According to PET-MAD-S 1.6 (machine-learned potential), Au2AgZn (P4/mmm, no. 123) (remark: without LO-TO splitting) has a top zone-centre optical mode of 166 cm-1.